{"formula": "bixbyite indium sesquioxide", "case": "C dopant on an O site (C(O)), charge +3, spin 1/2, about C1 symmetry, nucleus: In with 5 O at 2.04 to 2.33 Å, 3.8 Å from the atom with the most spin", "xc": "DD-PBE0 on HSE06 geometries", "remark": "this charge is never the stable one; the isotropic part lacks core polarization", "isotropic ¹¹⁵In hyperfine coupling a [MHz]": 186, "axial ¹¹⁵In hyperfine coupling b (A∥ = a + 2b) [MHz]": 5.34}